DFT results

reaction Mo(cyclo[C(CHCH3)CHCHCHCH])(EtCp)* → Mo(EtCp)* + cyclo[C(CHCH3)CHCHCHCH]* on Mo(110) by rev-vdW-DF2 (remark: this method missed its lab check) => activation barrier from the adsorbed reactant 0.56 eV
one He atom on free-standing pristine monolayer InSe, in the van der Waals well by r²SCAN+rVV10 => distance from the sheet's mid-plane 5.87 Å, Bader charge of He 0.00 e, shortest distance from the guest He to the sheet's Se 3.83 Å, largest displacement of an atom of the sheet 0.00 Å, net spin moment 0.00 μB
amorphous SiO$_{2}$ with 4.1×10¹⁴ OH/cm², MoCl5 adsorbed on a full inhibitor layer of methanesulfonic acid (bound by MeSO3H + OH* → CH3SO3* + H2O; 3.4 per nm²), less one molecule per cell,, 1.45 nm² supercell by transition-state theory on optB88-vdW//r²SCAN+rVV10 (remark: not checked against measurements; one patch of a glass that a learned potential made; the slab has a lower form; with estimated vibrations) => Arrhenius activation energy of molecular desorption (400 °C) 1.02 eV, log10 of the rate constant of molecular desorption in s⁻¹ (250 °C) 8.3, log10 of the rate constant of molecular desorption in s⁻¹ (400 °C) 10.6, log10 of the rate constant of molecular desorption in s⁻¹ (550 °C) 11.9
the reaction N2* → 2 N* on Al/Ir-terminated IrAl(110) by RPBE//rev-vdW-DF2 (remark: a much lower path may exist) => activation barrier from the adsorbed reactant 3.34 eV, energy of the transition state relative to the gas-phase reactant 3.14 eV
free pair of neutral copper and gallium atoms, lowest-energy state found, with respect to the isolated atoms by scalar-relativistic Hartree-Fock (remark: not checked against measurements) => interaction energy (0.6 Å apart) 771.4 eV, interaction energy (0.7 Å apart) 452.8 eV, interaction energy (0.8 Å apart) 268.8 eV, interaction energy (0.9 Å apart) 164.4 eV, interaction energy (1 Å apart) 99.08 eV, interaction energy (1.1 Å apart) 60.26 eV
Pt (space group Fm-3m), B step (close-packed, with a triangular microfacet) on the (111) surface, unreconstructed, one layer high, from the vicinal (775) surface with terraces 15.2 Å wide, for the Pt atom with 11 neighbours within 3.32 Å by DFT-PBEsol => outward displacement from the bulk site (normal to the vicinal surface) 0.20 Å, mean change in its bond lengths from the bulk 1.3 %, centre of its occupied d states (relative to the Fermi level) -2.98 eV
amorphous oxide with a metal composition of In:Ga:Zn = 1:3:6, O atom (of a hydroxyl; neighbours Zn at 2.04 Å (which has 5 O), Zn at 2.09 Å (4 O), In at 2.15 Å (6 O); H at 1.028 Å; 1.03 Å from the defect) at interstitial H (charge +1; as a hydroxyl; nearest metals Zn at 2.5 Å, Zn at 2.7 Å, In at 2.7 Å, Zn at 2.7 Å and Ga at 2.8 Å), spectrum broadened by 1 eV, photon energies calibrated using the experimental ZnO peak by r²SCAN with a full core hole (remark: such values missed their lab check; a learned potential made the glass; includes a lasting rearrangement of the glass) => onset of the O K-edge absorption (where the cross-section reaches 0.25 Mb) 533.11 eV, centroid of the O K-edge absorption (over 528 to 548 eV) 539.71 eV, peak energy of the O K-edge absorption (the only peak) 539.5 eV
Si(OSiH$_{3}$)(SiH$_{3}$)(OH)-SiH$_{3}$(aq), unreacted, with the bond to be attacked shown as a dash by B3LYP-D4/C-PCM => Si-Si distance (bond to the leaving group) 2.353 Å
a-InGaO (In:Ga = 3:1), In atom (bonded to 6 O at 2.10 to 2.51 Å), non-defective cell, melt-quench realization 4 by r²SCAN with semicore states (remark: such values missed their lab check, which had only other elements; a learned potential made the glass; the sign means little, as η is near 1) => quadrupole coupling C_Q of ¹¹⁵In -183 MHz
unsupported (001) thin film of β-phase (C2/m) Ga$_{2}$O$_{3}$ with a thickness of 8 cation layers, pristine surface, indexed using lattice parameters 12.2, 3.0 and 5.8 Å by LDA on r²SCAN+rVV10 geometries (remark: not checked against measurements) => surface energy (mean of both faces) 1.70 J/m², energy relative to the bulk β (C2/m) phase 247.0 meV per cation, magnitude of the difference between its faces' vacuum levels 0.00 eV
LaMgSi$_{2}$ (space group I4$_{1}$/amd), relaxed using the r2SCAN functional by LAK => mean Fermi velocity 6.79 ×10⁵ m/s
amorphous Al$_{2}$O$_{3}$ with 7.2×10¹⁴ OH/cm², H2 adsorbed on a full inhibitor layer of pyrrole (bound by pyrrole + OH* → C4H4N* + H2O; 2.7 per nm²), 1.11 nm² supercell by r²SCAN+rVV10 (remark: one patch of a glass that a learned potential made; the slab has a lower form) => change in the cell's dipole moment on adsorption (positive if its positive end points outward) 0.02 e Å, zero-point correction to the adsorption energy 0.08 eV, harmonic entropy of adsorption (250 °C, 1 bar) -89 J/(mol K)
NH$_{3}$ on amorphous InGaZnO$_{4}$ with 6.9 OH/nm², associative (non-dissociative) adsorption at 0.86 nm⁻² by r²SCAN+rVV10 (remark: one small patch, and a learned potential made the glass; the surface is metastable, as it has a lower form) => shortest bond from adsorbate N to surface Ga 2.12 Å, shortest hydrogen bond (N-H···O, from the adsorbate's H to the acceptor) 1.87 Å, largest change in N-H bond length on adsorption 0.014 Å
gaseous Co(C2Me2)(NO), name: (2-butyne)(nitrosyl)cobalt by ωB97M-V//ωB97X-D3(BJ) (remark: not checked against measurements; spin-contaminated; a ground state's spin is unsure) => adiabatic ionization energy 6.74 eV
pristine (100) surface of TiN, reaction PhSH → SPh* + H* (by S-H scission, with the H going to the surface's N; PhSH = benzenethiol), 1.16 nm² supercell by r²SCAN+rVV10 (remark: this method missed its lab check on barriers) => activation barrier (from the adsorbed state) 0.15 eV, transition-state energy (relative to the separated reactants) -1.05 eV
bare RuAl(110), F atom (bonded to Ti, and to Ru of the surface) of intact adsorbed TiF4, coverage 1.00 per nm² by r²SCAN on r²SCAN+rVV10 geometries => Bader charge of F (ground state) -0.67 e, Bader charge of F (with the core hole, counting its charge) -0.02 e, adsorbate's gain of Bader electrons with the core hole (which overstates the charge transfer) 0.54
amorphous oxide with a metal composition of In:Ga:Zn = 1:1:2, O atom (bonded to 2 In and 1 Ga; 3.75 Å from the defect) at an O vacancy holding one H (charge -1; as H on metal; the missing O was bonded to 2 In and 2 Zn; nearest metals In at 1.7 Å, Zn at 1.9 Å, Zn at 2.0 Å, Zn at 2.6 Å and Zn at 3.3 Å) by LAK on r²SCAN geometries (remark: such values missed their lab check; a learned potential made the glass; it may ionize in a larger cell; metals trap two of the electrons, and in HSE06 such forms are almost never as stable as charge +1; includes a lasting rearrangement of the glass) => quadrupole coupling C_Q of ¹⁷O 3.29 MHz
TaN(10$\bar{1}$1) surface reaction Ta(NH)F* → TaNF* + H* (ε phase, N-terminated slab) by harmonic transition-state theory on rev-vdW-DF2 (remark: this method missed its lab check on barriers) => log10 of the forward rate constant in s⁻¹ (200 °C) 6.7, log10 of the forward rate constant in s⁻¹ (300 °C) 7.8, log10 of the forward rate constant in s⁻¹ (400 °C) 8.5, log10 of the backward rate constant in s⁻¹ (300 °C, per site at unit coverages) 0.5
the gas-phase dissociation Ir(C4H6) → Ir + 1,3-C4H6, ligand: butadiene by B2GP-PLYP-D3(BJ)//ωB97X-D3(BJ) (remark: not checked against measurements; includes a large, rough spin-orbit shift) => bond dissociation energy at 0 K 2.37 eV
Si$_{32}$C$_{16}$O$_{48}$H$_{32}$ model of organosilicate glass (SiCOH) in which one bridge in four is CH$_{2}$, one N2 molecule, at one supercell's bottleneck, ringed by 7 Si and 7 O atoms and centred 2.47 Å from the nearest atom of the empty host, with a closest N–O contact of 2.69 Å by transition-state theory on r²SCAN+rVV10 (remark: not checked against measurements; the glass is a bond-switching model; uncertain by an order of magnitude or more; a real film may be far more permeable) => log10 of the permeability in mol/(m s Pa) (that cell's, dilute gas, 25 °C) -23.5, log10 of the permeability in mol/(m s Pa) (that cell's, dilute gas, 200 °C) -20.4, log10 of the permeability in mol/(m s Pa) (that cell's, dilute gas, 400 °C) -18.8
HfO$_{2}$($\bar{1}$11) (monoclinic, hydroxylated, 2.3 terminal OH nm⁻² + 2.3 bridging OH nm⁻²), C atom (in C5H5Ru; bonded to H, 2 C and Ru; one of 5 alike) of the adsorbed product of the step O-H* + RuCp2 → O-Ru(C5H5)* + CpH, areal coverage of 0.76 per square nanometer by PBEsol ΔSCF on r²SCAN+rVV10 geometries (remark: not checked against measurements; the product may have lower forms) => core-level C 1s binding-energy shift (relative to C bonded to H, 2 C and Ru in gaseous RuCp2) -0.16 eV
amorphous In-Ga-Zn oxide (In:Ga:Zn = 1:3:2), Ga atom (bonded to 4 O at 1.81 to 1.85 Å), defect-free, quenched sample 7 by DFT (r2SCAN) (remark: such values missed their lab check; a learned potential made the glass; the sign means little, as η is near 1) => quadrupole coupling C_Q of ⁷¹Ga -8.0 MHz, field-gradient asymmetry η 0.92
clean Si(001)-(2×1) surface, reaction GeH4(g) → GeH3* + H* (dissociative adsorption) at neighbouring atoms of two dimers in one row (bare Si and bare Si), 2.36 nm² surface cell by r²SCAN+rVV10 (remark: not checked against measurements; other bonds change too; the product isn't quite the equation's) => reaction energy (from the separated reactants to the product) -1.84 eV
amorphous Si$_{3}$N$_{4}$ with surface densities of 4.3 NH$_{2}$ and 4.3 NH per nm², reaction RuO4 → RuO4* (in which the surface's Si-N bond parts) at a full inhibitor layer of acetylacetone (enol) (bound by Hacac + NH2* → C5H7O2* + NH3; 3.4 per nm²), less one molecule per cell,, 10 Pa gas pressure, 1.16 nm² cell by transition-state theory on rev-vdW-DF2//r²SCAN+rVV10 (remark: not checked against measurements; from a constrained structure, not a true saddle; its edge-sharing tetrahedra may be unusually reactive; one patch of a glass that a learned potential made; other bonds change too; the slab has a lower form; with estimated vibrations) => log10 of the rate constant of the reaction from the adsorbed state in s⁻¹ (250 °C) -29.5